Computed values

the reaction AlCl3* → AlCl2* + Cl* on Al-terminated Al3Ti(110) precovered with 17.1 Al per nm², 1.4 nm² cell / rev-vdW-DF2 (remark: this method missed its lab check on clean surfaces' barriers; the surface itself rearranges) / Ea from the adsorbed reactant: 0.14 eV
rutile TiO2 with 2 La for Ti and 1 O vacancy in 8 formula units, lowest arrangement found, (101) film clamped to the lattice of SnO2, space group P1 / PBEsol (remark: not checked against measurements; the rutile cell is probably only metastable; the rutile cell is partly reconstructed; for one orientation of the dopants; the film keeps a shear from its dopants' order) / in-plane strain imposed via the basal lattice parameter (positive = tensile): -5.77 % / strain applied to the film plane via the c lattice parameter (tension positive): 6.65 %
gas-phase dissociative ionization e⁻ + AsMe2(SiMe3) → AsMe2 + SiMe3⁺ + 2 e⁻ / CCSD(T)//ωB97X-D3(BJ) (remark: not checked against measurements) / thermochemical onset at 0 K: 9.11 eV
amorphous In-Zn mixed oxide with a molar In-to-Zn ratio of 1:2, Zn atom (neighbours O at 1.96, 2.00, 2.03 and 2.04 Å; nearest metal Zn at 2.60 Å; 2.56 Å from the defect) at interstitial H (charge +1; as a hydroxyl; nearest metals Zn at 2.5 Å, Zn at 2.6 Å, Zn at 2.6 Å, Zn at 2.7 Å and Zn at 2.9 Å) / LAK ΔSCF on r2SCAN geometries (remark: not checked against measurements; a learned potential made the glass; without the cell's charged background, about 0.2 eV higher per unit of positive charge) / zinc 2p core-level binding energy minus its mean value in the film without defects: 0.35 eV
reaction of H3PO4 with Si(OH)3–OSi(OSiH3)3 (model compound for SiO2) that cleaves the Si–O linkage in aqueous solution, 3 further explicit waters, etchant at 1 mol/L, associative path / ωB97M-V/SMD//B3LYP-D4 (remark: this method missed its lab check) / free energy of activation ΔG_act (25 °C, max. rise from reactants or any prior minimum): 64.2 kJ mol⁻¹ / log10(k_Eyring/s⁻¹) per bond at 25 °C with 1 mol/L etchant: 1.6 / log10 of the bimolecular Eyring rate constant per bond (L mol⁻¹ s⁻¹, 25 °C, dilute limit): 1.6
ordered Hf0.5Zr0.5O2 (Pc), (Y_Zr–Ta_Hf) defect complex, polar orthorhombic phase, Hf and Zr in alternate (001) planes, charge +1, spin 1/2, about C1 symmetry / PBEsol on HSE06 geometries (remark: a lower, rearranged state exists) / total spin population on the Hf atoms: -0.02 electrons / total spin population on the O atoms: 1.03 electrons / total spin population on the Ta atoms: 0.00 electrons / total spin population on the Y atoms: 0.00 electrons / total spin population on the Zr atoms: -0.01 electrons
reaction Ni(iPr-dad)2* → Ni(iPr-dad)* + iPr-dad* on Ni/Si-terminated NiSi(111) precovered with 2.6 H per nm², 1.54 nm² cell, iPr-dad: 1,4-diisopropyl-1,4-diazabutadiene / harmonic transition-state theory on rev-vdW-DF2 (remark: this method missed its lab check on clean surfaces' barriers; the layer rearranges into a higher form than its reference, and a lower one may exist; any barrier to entering the layer is left out; DFT didn't follow the whole path; the saddle is mainly another motion than the bond's breaking; may be too fast, as any rise to the separated fragments isn't counted) / base-10 logarithm of the reaction probability per incident gas molecule at 300 °C, if not blocked by the layer: -4.4
vacancy on an As site with N incorporated, near the interface of Al2O3 on In0.5Ga0.5As(001) with As termination, 1.1 Å into the In0.5Ga0.5As from interface 1, the upper As-terminated (001) face of In0.5Ga0.5As against Al2O3 / r2SCAN (remark: one site in one model; not checked against measurements) / N binding energy at fixed charge state q = 0 (free-atom reference, positive = bound): 5.82 eV / N BE w.r.t. isolated atom (Fermi level at In0.5Ga0.5As VB maximum, positive = bound): 5.16 eV / N removal energy referenced to the free atom at EF = (Ec + Ev)/2 of In0.5Ga0.5As (positive if bound): 5.26 eV / energy gain on capture of a neutral N atom from vacuum (Fermi level at the In0.5Ga0.5As conduction-band minimum, positive if exothermic): 5.35 eV